Computed values

Formula & Space group & Method & Result \\
\hline
bridgmanite (MgSiO3) & - & G0W0 with the Bethe-Salpeter equation (from r2SCAN) & energy of the lowest-lying direct excitonic state at the G₀W₀+BSE level 9.05 eV; calculated exciton binding energy included in the optical gap 0.57 eV \\
anhydrite (CaSO4) & - & G0W0 with the Bethe-Salpeter equation (from r2SCAN) & energy of the lowest-lying direct excitonic state at the G₀W₀+BSE level 9.01 eV; calculated exciton binding energy included in the optical gap 1.22 eV \\
β-Ag2HgI4 & - & G0W0 with the Wannier-Mott model (from r2SCAN) & energy of the lowest-lying direct excitonic state at the G₀W₀+BSE level 2.49 eV \\
Cs3PO4 & I-42m & G0W0 with the Bethe-Salpeter equation (from r2SCAN) & energy of the lowest-lying direct excitonic state at the G₀W₀+BSE level 5.56 eV; calculated exciton binding energy included in the optical gap 0.76 eV \\